crystal  space group  system  functional  remark  result
zirconium(IV) silicate (ZrSiO$_{4}$)  I4$_{1}$/amd, No. 141  chromium substituting for zirconium (Cr$_\text{Zr}$)  DD-RSH-CAM  less sure for a partly filled d or f shell; the carriers may be the host's own; a charge may not be stable; this method missed its lab check  transition level above valence band (+2/+1) 0.50 eV; transition level below conduction band (+2/+1) 7.50 eV
HF attack on a Ge(OH)F$_{2}$-OSiH$_{3}$ cluster representing oxidized SiGe with Ge–O bond rupture in aqueous medium  -  3 extra explicit H2O, [etchant] = 1 M, associative pathway  ωB97M-V/SMD//B3LYP-D4  this method missed its lab check  Gibbs energy of the fourth transition state relative to the separated reactants (Ge-O breaks, 25 °C) 6.9 kJ/mol; Gibbs energy of the product complex relative to the separated reactants (25 °C) -5.5 kJ/mol
Si$_{2}$H$_{6}$* dissociating to SiH$_{3}$SiH$_{2}$* + H* on Ni/Si-terminated NiSi(111) at 0.6 iPr-dad/nm²  -  1.54 nm² cell, iPr-dad: 1,4-diisopropyl-1,4-diazabutadiene  optB88-vdW//rev-vdW-DF2  not checked against measurements; an adsorbed state may be short-lived  reaction energy (each species adsorbed separately) -1.45 eV
TiTaN$_{2}$  I4$_{1}$/amd, No. 141  interstitial hydrogen (H$_\text{i}$) diffusion  PBEsol on rescaled r2SCAN geometries  not checked against measurements; the real crystal is probably full of vacancies, unlike this ideal one  migration barrier for diffusion in three dimensions (without zero-point energy) 0.77 eV; migration barrier for diffusion in three dimensions (with zero-point energy from r2SCAN) 0.71 eV
non-crystalline In-Zn oxide of metal composition In:Zn = 1:3  -  O atom (bonded to 2 In and 1 Zn; 2.57 Å from the defect) at interstitial H (charge -1; as H on metal; nearest metals Zn at 1.7 Å, In at 1.9 Å, Zn at 2.2 Å, In at 2.5 Å and Zn at 2.9 Å)  HSE06 on r2SCAN geometries  such values missed their lab check; a learned potential made the glass; usually not the lowest form at this charge  quadrupole coupling C_Q of ¹⁷O -3.58 MHz
single-layer PtS$_{2}$ capped with an oppositely oriented MgCl$_{2}$ monolayer in the AbC BaC arrangement  -  site order bottom to top, uppercase = anion, coherently strained layers  HSE06 on r2SCAN+rVV10 geometries  not checked against measurements  valence band maximum relative to the vacuum above (at 0.50 of the way from Γ to K) -6.919 eV; share of the valence band maximum on layer 1 from the bottom 99 %; share of the valence band maximum on layer 2 from the bottom 1 %; conduction band minimum relative to the vacuum above (at 0.46 of the way from Γ to M) -4.287 eV; share of the conduction band minimum on layer 1 from the bottom 99 %; share of the conduction band minimum on layer 2 from the bottom 1 %
a-SiOₓ (x = 1.75, Si$_{40}$O$_{70}$ model)  -  reaction Si-Si + NH3 → Si-NH2 + H-Si of one molecule with one Si-Si bond, local geometry of one site picked for a low-lying saddle point: 2.37 Å bond from the attacked Si (bound to 2 O, 2 Si) to the leaving Si (bound to 3 O, 1 Si, angles to the bond 103°, 112° and 117°)  r2SCAN on r2SCAN+rVV10 geometries  the same calculation in r2SCAN+rVV10 missed its lab check on reaction energies; the glass is a bond-switching model; other bonds change too  reaction energy (from the free gas and the empty glass, negative if favourable) -0.03 eV
a Si vacancy near the interface of SiO2 on relaxed Si0.25Ge0.75(001)  -  8.0 Å into the Si0.25Ge0.75 from interface 1, at a site bonded to 3 Ge + 1 Si, Fermi level at the VBM of Si0.25Ge0.75, against Si  HISS  one site in one model; includes a wider rearrangement of the stack; the carrier is trapped on other atoms nearby; not converged with the cell's size; not checked against measurements  formation energy (charge +1) 3.76 eV
amorphous mixed oxide of indium, gallium and zinc in the atomic proportions 1:4:1  -  O atom (bonded to 1 In and 3 Ga at 1.89 to 2.21 Å), undefected host, quenched structure no. 8  r2SCAN  such values missed their lab check; a learned potential made the glass  quadrupole coupling C_Q of ¹⁷O -2.11 MHz; field-gradient asymmetry η 0.32
added hydrogen atom in amorphous Cu$_{60}$Zr$_{40}$  -  single model, transition state limiting the easiest long-range path, neighbours Cu (1.62 Å), Zr (1.97 Å), Zr (1.98 Å), Zr (2.46 Å), ZPE not included  r2SCAN  this method missed its lab check on diffusion barriers; for H in metallic glasses such barriers are mostly above the measured ones; a learned potential made the glass  activation energy of permeation (per atom, from H2 gas) -0.11 eV; activation energy of diffusion 0.80 eV
gas-phase dissociation CrO2(NMe2)2 → CrO(NMe2)2 + O  -  -  B2GP-PLYP-D3(BJ)//ωB97X-D3(BJ)  not checked against measurements; the double hybrid and the other functionals disagree; spin-contaminated  bond dissociation energy at 0 K 6.77 eV
an O vacancy with 2 N in place of 2 O beside it near the interface of monoclinic HfO2(001) on amorphous SiO2  -  0.7 Å into the monoclinic HfO2 from interface 1  TASK  one site in one model; a metastable level in HSE06; the same calculation in HSE06 missed its lab check  transition level above valence band of monoclinic HfO2 (+1/0) 1.42 eV